Calculated properties

At the r2SCAN+rVV10 level, the band of the Si-O stretch of OH bonded to Si (mixed with the bend of OH bonded to Si; the lower in wavenumber of 2 such; 2 modes per cell) at the reacting site after the step O-H* + SiMe3(OEt) → O-SiMe2(OEt)* + CH4 on α-cristobalite SiO2(101) with 4.9 single silanols per nm² (1.6 nm² cell) (remark: such values missed their lab check in r2SCAN+rVV10; the product may have lower forms) shows a ν̃_harm of the band's lowest-wavenumber component of 909 cm⁻¹ and a harmonic vibrational frequency of the band's highest mode of 932 cm⁻¹.